Simulation summary

According to PBEsol ΔSCF on r2SCAN+rVV10 geometries, a C atom (in C4H12NSi; bonded to 3 H and Si; C-Si 1.84 Å) of the adsorbed product of the step SiMe2(NMe2)2 → SiMe2(NMe2)* + NMe2* on clean (0001)-oriented α-Al2O3 surface (surface coverage 0.73 nm⁻²) (remark: its lab check passed, but had no case like this; the product may have lower forms) has a C 1s BE (vs. E_vac of the adsorbate-free surface, one-point calibration to experiment) of 288.64 eV.
According to HSE06 ΔSCF on r2SCAN+rVV10 geometries, a C atom (in a molecule with no bond to the surface; bonded to 3 H and C; C-C 1.52 Å; one of 2 alike) of intact adsorbed Zr(NEtMe)4 on amorphous SiO2 with 4.1 OH per nm² (coverage 0.69 per nm²) (remark: its lab check passed, but had no case like this; one small patch, and a learned potential made the glass; the surface is metastable, as it has a lower form; at best metastable, as a reacted form is lower) has a C 1s BE (vs. E_vac of the adsorbate-free surface, one-point calibration to experiment) of 290.12 eV.
At the RPBE ΔSCF on r2SCAN+rVV10 geometries level, a C atom (in C2H6Si; bonded to 3 H and Si, and to Mo of the surface) of the adsorbed product of the step SiMe3* → SiMe2* + Me* (earlier: SiMe3(NMe2) dissociates at its bond to NMe2) on bare Mo(110) (coverage 0.89 per nm²) (remark: its lab check passed, but had no case like this; the product may have lower forms) shows a C 1s core-level binding energy (CLBE, Fermi-level reference, aligned to one measured peak) of 283.99 eV.
At the PBEsol ΔSCF on r2SCAN+rVV10 geometries level, a C atom (bonded to 3 H and Al, and to Ta of the surface; one of 2 alike) of intact adsorbed AlMe3 on TaN(100) (cubic, clean, distorted) (surface coverage 0.65 nm⁻²) (remark: its lab check passed, but had no case like this; the thin slab distorts; the surface is metastable, as it has a lower form; the slab is probably too thin, so it may be 0.4 eV off) shows a C 1s core-level binding energy (CLBE, Fermi-level reference, aligned to one measured peak) of 284.64 eV.
At the PBEsol ΔSCF on r2SCAN+rVV10 geometries level, a C atom (bonded to 3 F and C; one of 2 alike) of intact adsorbed hexafluoroacetylacetone (enol) on bare monoclinic HfO2(-111) (coverage 0.76 per nm²) (remark: its lab check passed, but had no case like this; at best metastable, as a reacted form is lower) shows a C 1s BE (vs. E_vac of the adsorbate-free surface, one-point calibration to experiment) of 297.40 eV.
At the PBEsol ΔSCF on r2SCAN+rVV10 geometries level, a C atom (in C2HF3O2; bonded to 2 O and C, and to Si of the surface) of reacted CF3COOH (inserted into a surface Si-Si bond) on Si(100)-(2×1), with one Cl on each dimer atom (coverage 0.85 per nm²) (remark: other products may be lower) shows a C 1s BE (vs. E_vac of the adsorbate-free surface, one-point calibration to experiment) of 293.01 eV.
According to PBEsol ΔSCF on r2SCAN+rVV10 geometries, a C atom (bonded to H, O and 2 C) of intact adsorbed AlMe2(OiPr) on Ru(0001)-p(2×2)-O (θ = 1/4, hcp sites) (surface coverage 0.99 nm⁻²) (remark: its lab check passed, but had no case like this) has a C 1s core-level binding energy (CLBE, Fermi-level reference, aligned to one measured peak) of 285.48 eV.
According to PBEsol ΔSCF on r2SCAN+rVV10 geometries, a C atom (bonded to H, 2 C and Ru; one of 8 alike) of intact adsorbed RuCp2 on beta-Si3N4 (0001) (clean surface) (surface coverage 0.67 nm⁻²) (remark: its lab check passed, but had no case like this; the surface is metastable, as it has a lower form; partly dissociated, with a bond stretched by over 18%) has a C 1s BE (vs. E_vac of the adsorbate-free surface, one-point calibration to experiment) of 291.45 eV.